Simulation summary

r²SCAN run on cadmium aluminum selenide [Fd3̄m] finished: avg. Bader charge (Cd) = 0.81 e, avg. Bader charge (Al) = 2.23 e, avg. Bader charge (Se) = -1.32 e
r²SCAN run on ScAgAl [P63/mmc] finished: avg. Bader charge (Sc) = 1.51 e, avg. Bader charge (Ag) = -2.01 e, avg. Bader charge (Al) = 0.50 e
r²SCAN run on zinc pyroarsenate [C2/m] finished: avg. Bader charge (Zn) = 1.45 e, avg. Bader charge (As) = 2.90 e, avg. Bader charge (O) = -1.24 e
r²SCAN run on LaAg₂Zn₉ [R3̄m] finished: avg. Bader charge (La) = 1.36 e, avg. Bader charge (Ag) = -0.18 e, avg. Bader charge (Zn) = -0.11 e
r²SCAN run on ZrSb [Cmcm] finished: avg. Bader charge (Zr) = 1.25 e, avg. Bader charge (Sb) = -1.25 e
r²SCAN+rVV10 run on Mg₃InSe₄ [P4̄3m] finished: avg. Bader charge (Mg) = 1.65 e, avg. Bader charge (In) = 0.83 e, avg. Bader charge (Se) = -1.44 e
r²SCAN run on Ti2Pd4Au3 [C2/m] finished: avg. Bader charge (Ti) = 1.60 e, avg. Bader charge (Pd) = -0.38 e, avg. Bader charge (Au) = -0.56 e
r²SCAN run on Ca3(BO3)2 [P-1] finished: avg. Bader charge (Ca) = 1.61 e, avg. Bader charge (B) = 2.40 e, avg. Bader charge (O) = -1.60 e
r²SCAN run on La₂Pd₂O₅ [P4₂/m] finished: avg. Bader charge (La) = 2.12 e, avg. Bader charge (Pd) = 0.78 e, avg. Bader charge (O) = -1.16 e
r²SCAN run on La₄RuPt [C2/c] finished: avg. Bader charge (La) = 1.10 e, avg. Bader charge (Ru) = -2.13 e, avg. Bader charge (Pt) = -2.27 e
r²SCAN run on SrCa₂Ti₂O₇ [I4/mmm] finished: avg. Bader charge (Sr) = 1.63 e, avg. Bader charge (Ca) = 1.60 e, avg. Bader charge (Ti) = 2.33 e, avg. Bader charge (O) = -1.35 e
r²SCAN+rVV10 run on RbHgBrF₂ [P2₁/m] finished: avg. Bader charge (Rb) = 0.88 e, avg. Bader charge (Hg) = 1.08 e, avg. Bader charge (Br) = -0.45 e, avg. Bader charge (F) = -0.75 e